Within r2SCAN+U, with HSE06's ε∞, orthorhombic SrV2O5 (strontium vanadium oxide) (Pmmn) is found to have a low-frequency dielectric constant of 8.7. Within PBE0, Ca2SnO4 (Pbam) is found to have a low-frequency dielectric constant of 11.8. Within HSE06, zircon-type lutetium orthovanadate (I41/amd) is found to have a low-frequency dielectric constant of 11.8. cubic yttrium oxide (Ia-3) was studied in r2SCANh, where its low-frequency dielectric constant equals 12.3. In the lab, it shows a static permittivity of 15 (gate dielectric). rhombohedral RhBO3 (R-3c) was studied in PBE0, where its low-frequency dielectric constant equals 7.0. hexagonal La2O3 (P-3m1) was studied in r2SCAN, where its low-frequency dielectric constant equals 26.1. When it is measured, the static permittivity is 30 (hexagonal). tetragonal MgCdSe2 (magnesium cadmium selenide) (P-4m2) was studied in r2SCAN+rVV10, where its low-frequency dielectric constant equals 8.0. tetragonal Ba2GdCu3O6 (barium gadolinium copper oxide) (P4/mmm) was studied in r2SCAN+U, with HSE06's ε∞, where its low-frequency dielectric constant equals 15.6. orthorhombic Sm3AlO6 (samarium aluminum oxide) (Cmc21) was studied in r2SCAN, where its low-frequency dielectric constant equals 13.7. Within r2SCAN, zircon-type scandium vanadate (I41/amd) is found to have a low-frequency dielectric constant of 17.6. hexagonal gallium iodate (Ga(IO3)3) (P63) was studied in r2SCAN, where its low-frequency dielectric constant equals 8.1. monoclinic MgZn2Se3 (magnesium zinc selenide) (Cc) was studied in r2SCANh, where its low-frequency dielectric constant equals 8.2. monoclinic Li5Fe5Cr2O12 (lithium iron chromium oxide) (C2) was studied in r2SCAN+U, with HSE06's ε∞, where its low-frequency dielectric constant equals 20.0. Within r2SCAN, tetragonal CdZn4O5 (cadmium zinc oxide) (I-4m2) is found to have a low-frequency dielectric constant of 10.3. chalcopyrite BeSiAs2 (I-42d) was studied in r2SCANh, where its low-frequency dielectric constant equals 10.1. Within r2SCAN, trigonal MgZnO2 (magnesium zinc oxide) (P3m1) is found to have a low-frequency dielectric constant of 7.2. Ba5Nb4O15 (P-3m1) was studied in r2SCANh, where its low-frequency dielectric constant equals 71.1. In experiments on it, the static permittivity is 39 (ceramic, at microwave frequency). CuZn3InS5 (P1) was studied in r2SCANh, where its low-frequency dielectric constant equals 8.7. Within HSEsol, zircon-type lutetium phosphate (I41/amd) is found to have a low-frequency dielectric constant of 8.3. monoclinic Cd2Si2As3P (C2) was studied in r2SCAN, where its low-frequency dielectric constant equals 13.4. Within HSE06, orthorhombic calcium orthogermanate (Ca2GeO4) (Pnma) is found to have a low-frequency dielectric constant of 7.8. Within r2SCAN, cubic sodium tetracyanoborate (NaBC4N4) (Fd-3m) is found to have a low-frequency dielectric constant of 2.7. Within r2SCAN, with HSE06's ε∞, hexagonal gadolinium indate is found to have a low-frequency dielectric constant of 13.0. Within r2SCANh, tetragonal ZnIn2SnP4 (zinc indium tin phosphide) (I-4) is found to have a low-frequency dielectric constant of 12.0. Within r2SCANh, tetragonal In2MoO6 (indium molybdenum oxide) (P42/mnm) is found to have a low-frequency dielectric constant of 40.5. orthorhombic CeZr6O14 (cerium zirconium oxide) (Pmm2) was studied in r2SCANh, where its low-frequency dielectric constant equals 53.3. Within r2SCAN+rVV10, with HSE06's ε∞, tetragonal Mg4MnSe5 (magnesium manganese selenide) (I-4) is found to have a low-frequency dielectric constant of 6.8. orthorhombic K2TeS2 (Cmc21) was studied in r2SCAN+rVV10, where its low-frequency dielectric constant equals 10.1. Within r2SCANh, LiNbO3-type zinc metastannate is found to have a low-frequency dielectric constant of 15.1. Within r2SCANh, tetragonal MgCdGa4S8 (magnesium cadmium gallium sulfide) (P-4) is found to have a low-frequency dielectric constant of 8.0. Within r2SCAN+U, with PBEsol+U's ε∞, triclinic Fe5P4O16 (P-1) is found to have a low-frequency dielectric constant of 9.1. orthorhombic barium yttrium oxide (BaY2O4) (Pnma) was studied in r2SCAN0, where its low-frequency dielectric constant equals 16.4.